Sc2Ni4GaSi3 (P-4m2) by r2SCAN meta-GGA → free-carrier plasma energy without interband screening 4.79 eV, minimum Drude plasma frequency over polarization directions 3.91 eV, energy of the lowest plasmon mode 17.38 eV, −ε_1/ε_2 at 633 nm 0.10, solar absorptance of an opaque sample 41 %, T_lum (film thickness 10 nm) 36 %